{"formula": "amorphous InGaZnO_x (In/Ga/Zn molar ratio 1/2/1)", "case": "O atom (bonded to 2 In and 1 Zn; 2.93 Å from the defect) at an O vacancy holding one H (charge +1; as H on metal; the missing O was bonded to 1 Ga and 3 Zn; nearest metals Zn at 1.7 Å, Zn at 1.9 Å, Zn at 2.1 Å, Ga at 2.7 Å and In at 3.5 Å)", "xc": "r2SCAN meta-GGA", "remark": "not checked against measurements; a learned potential made the glass; without the cell's charged background, about 0.2 eV higher per unit of positive charge; with the core hole its sign may differ", "initial-state oxygen 1s core-electron binding energy minus its mean value in the film without defects [eV]": 0.22, "initial-state O 1s core-level binding energy shift relative to the same atom in the defect-free structure [eV]": 0.27}
{"formula": "nickel monosilicide", "sg": "Pnma, no. 62", "case": "(201) facet, outer planes as cut: Ni/Si/Si/Ni at depths of 0.0/0.4/0.6/1.0 Å, axes: 5.2 × 3.4 × 5.6 Å", "xc": "rev-vdW-DF2", "remark": "not checked against measurements", "E_vac − EF [eV]": 4.94, "measured": "NiSi (Pnma): work function = 4.84 eV"}
{"formula": "sapphire (aluminium oxide)", "case": "oxygen–silicon defect pair (O_i–Si_Al), ground-state structure at each charge state q", "xc": "HSE06 hybrid DFT", "remark": "not checked against measurements", "Fermi level above EV at which the stable charge state changes between +1 and -1, for a hydrostatic volume change of -1.5% [eV]": 3.898, "Fermi level above EV at which the stable charge state changes between +1 and -1, for a hydrostatic volume change of +1.5% [eV]": 3.905, "Fermi level above EV at which the stable charge state changes between +1 and -1, with -2% biaxial strain in the (001) plane [eV]": 3.864, "Fermi level above EV at which the stable charge state changes between +1 and -1, with +2% biaxial strain in the (001) plane [eV]": 3.711, "(+1/-1) charge transition level above the VBM at -1% strain under uniaxial stress along [100], most favorable defect orientation [eV]": 3.914, "(+1/-1) charge transition level above the VBM at +1% strain under uniaxial stress along [100], most favorable defect orientation [eV]": 3.897}
{"formula": "amorphous Al3O3N", "case": "one H2 molecule, at one cell's bottleneck, in a ring of 5 Al, 1 N and 4 O atoms, centred 1.59 Å from the nearest atom of the undisturbed glass, closest contact H to O 1.40 Å", "xc": "r2SCAN+rVV10", "remark": "a learned potential made the glass; for the intact gas, which may also react with the glass", "hopping distance for the barrier crossing [Å]": 4.3, "largest shift in position of a glass atom from before to after the hop [Å]": 0.7, "Em of that single hop from its higher-energy site (coarser settings) [eV]": 0.39, "activation energy for that single hop out of the deeper well (coarser computational settings) [eV]": 1.41}
{"formula": "amorphous In-Ga mixed oxide with a molar In-to-Ga ratio of 1:5", "case": "O atom (neighbours Ga at 1.86 Å (which has 4 O), In at 2.12 Å (5 O), In at 2.28 Å (6 O), In at 2.56 Å (6 O); 2.75 Å from the defect) at an O vacancy (charge +1; the missing O was bonded to 2 In and 2 Ga; nearest metals Ga at 2.1 Å, In at 2.2 Å, In at 2.2 Å, Ga at 2.6 Å and Ga at 3.1 Å)", "xc": "r2SCAN meta-GGA", "remark": "not checked against measurements; a learned potential made the glass; this form is never the stable one in HSE06", "one-third of the trace of the ¹⁷O hyperfine tensor [MHz]": -81.9, "¹⁷O hyperfine principal value (smallest in magnitude) [MHz]": -74.0, "intermediate-magnitude principal component of the oxygen-17 hyperfine interaction [MHz]": -74.2, "¹⁷O hyperfine tensor eigenvalue of greatest magnitude [MHz]": -97.5}
{"formula": "α-quartz SiO2", "sg": "P3221", "case": "Nb on Si's site, charge 0, spin 1/2, about C2 symmetry, nucleus: O with 2 Si at 1.62 Å, 3.49 Å from the atom with the most spin, mean of 2 alike", "xc": "HSE06 hybrid DFT", "¹⁷O Fermi contact term [MHz]": -1.91, "A_dip(¹⁷O) (A∥ = A_iso + 2A_dip) [MHz]": -0.36, "¹⁷O quadrupole coupling constant [MHz]": -5.39, "EFG asymmetry parameter η": 0.28, "spin density integrated over the atom's Voronoi cell [electrons]": 0.004, "atomic p spin population ρp (PAW sphere) [electrons]": 0.001}
{"formula": "the reaction SiOH* → OH* + Si* on Mo(110)", "xc": "harmonic transition-state theory on RPBE//rev-vdW-DF2", "base-10 logarithm of the forward reaction rate constant in s⁻¹ at 200 °C": 0.4, "base-10 logarithm of the forward reaction rate constant in s⁻¹ at 300 °C": 2.4, "base-10 logarithm of the forward reaction rate constant in s⁻¹ at 400 °C": 3.8, "log10 of the site-normalized backward rate constant in s⁻¹ at unit coverages, 300 °C": 4.0}
{"formula": "O-site vacancy in 2:1 In:Ga amorphous oxide (cation atomic ratio)", "case": "realization no. 6 of the 180-atom cell", "xc": "HSE06 + transition-state theory with r2SCAN prefactors", "remark": "a learned potential made the glass; not checked against measurements; corrected for the glass's own relaxation", "Ea from an Arrhenius fit of the defect diffusivity over 100–400 °C, charge state +2 [eV]": 1.59, "log D0 (base 10, D0 in cm²/s) from the Arrhenius relation D = D0 exp(-Ea/kT), q = +2, 100 to 400 °C": -1.2}